First-principles data

compound  space group  theory  first plasmon energy Ep (best-conducting or mean polarisation) [eV]
MgPdSn  F4̄3m  r2SCAN, for the best-conducting or the mean polarisation  2.72